Calculated properties

At the MS2 level, a two-dimensional (2D) nanosheet of SnGeTe4 shows a work function of 5.16 eV.
According to MACE-MPA-0 (machine-learned potential), HfZrO4 in I-4m2 has a volume of 14.6 Å³/atom.